According to PBEsol, Y₂Sc₃N₅ (#12) has a shear modulus (Hill average) of 142.1 GPa, a Young's modulus (Hill average) of 340.2 GPa, a Poisson's ratio (Hill average) of 0.197, a longitudinal speed of sound in a polycrystal of 8.592 km/s, a transverse speed of sound in a polycrystal of 5.276 km/s and an elastic Debye temperature of 747.9 K. According to rev-vdW-DF2, hexagonal antiperovskite Ba₃NSb (#194) has a formation energy of -1.0 eV/atom.